Simulation summary

Task: estimate the scalar-relativistic ωB97M-V result for an isolated neutral Fe–Ba atom pair (b = 0 trajectory on the lowest electronic state found, as a function of relative translational energy) (remark: not checked against measurements).
Answer: r_min(E = 1 eV) 2.134 angstrom, r_min(E = 3 eV) 1.816 angstrom, r_min(E = 10 eV) 1.572 angstrom, r_min(E = 30 eV) 1.335 angstrom, r_min(E = 100 eV) 1.079 angstrom and r_min(E = 300 eV) 0.858 angstrom

Q: What does scalar-relativistic PBE0 give for an isolated neutral W–Pt atom pair (b = 0 trajectory on the lowest electronic state found, as a function of relative translational energy) (remark: not checked against measurements; lacks spin-orbit coupling, which matters here)?
A: The r_min(E = 1 eV) is 1.819 angstrom, the r_min(E = 3 eV) is 1.757 angstrom, the r_min(E = 10 eV) is 1.628 angstrom, the r_min(E = 30 eV) is 1.452 angstrom and the r_min(E = 100 eV) is 1.219 angstrom.